TaMn₄Ru (F4̄3m), point defect Ta(Ru)×, 24-atom simulation cell; r²SCAN (remark: doubtful: the average over energy may be far from the value at the Fermi level itself, and can even change the other way); density of states within about 0.4 eV of the Fermi level 1.121 states/eV per atom
Cd₃ZnS₃Te(112̄0) surface (P3m1), 4.1 Å thick film; PBEsol; surface energy 0.22 J/m2
ScTa2Ru (Immm), (010) surface, 9.0 Å film; LDA (remark: doubtful: it includes the strain energy of another functional's geometry); surface energy 2.31 J/m2
ZrMn₄In (F4̄3m), point defect Sc(Zr), 1 of 4 replaced; r²SCAN+rVV10; density of states within about 0.4 eV of the Fermi level 0.643 states/eV per atom; spin polarisation near the Fermi level -11.86 %; net spin moment of the cell 52.96 μB; largest spin moment on one atom 3.681 μB
Sc₂NiAs, (010)-oriented film, about 9 Å thick, orientation given in the ordered crystal's axes, with gold in place of the outermost nickel; HSE06; density of states within about 0.2 eV of the Fermi level 0.274 states/eV per atom; spin polarisation near the Fermi level 25.86 %; largest spin moment on one atom 0.222 μB
La₂AgBi (P4/mmm), point defect Cd(Ag), 1 of 8 replaced; HSE06 (remark: doubtful: it includes the strain energy of another functional's geometry); substitution energy -0.16 eV
quartz-type GeO₂, point defect Mo(Ge), 1 of 9 replaced; HSE06; substitution energy 0.94 eV
Sn₂O₃ (R3̄); LAK; onset of strong absorption (10 per μm) 3.267 eV; reflectance at 589 nm 14.45 %; refractive index at 589 nm 2.227; extinction coefficient at 589 nm 0.000; refractive index at 193 nm 1.616; extinction coefficient at 193 nm 0.772
Sr2Pd6BSi (C2/m), neutral Sr vacancy, 30-atom cell; r²SCAN; mean outward shift of the defect site's first shell of neighbours -0.028 Å; largest shift of a host atom 0.251 Å
antifluorite Mg₂C(111) surface, 12.5 Å thick film; HSE06; surface energy 0.95 J/m2
MgMnIn₄S₈ (R3m), point defect P(S) (next to 3 In and 1 Mg), 1 of 16 replaced; PBEsol (remark: not the ground state); density of states within about 0.4 eV of the Fermi level 0.164 states/eV per atom; spin polarisation near the Fermi level 78.48 %; net spin moment of the cell 8.955 μB; largest spin moment on one atom 4.004 μB
Zr₆VSb₂ (P31m), point defect In(Sb), 1 of 6 replaced; HSE06; density of states within about 0.4 eV of the Fermi level 0.633 states/eV per atom